a layer of atomic N on the Mo(100) surface, 5.0 N atoms/nm²
functional: rev-vdW-DF2
remark: this method missed its lab check on pure metals
integral adsorption energy per N atom relative to gaseous NH₃ − 3/2 H₂, negative if exothermic: -1.75 eV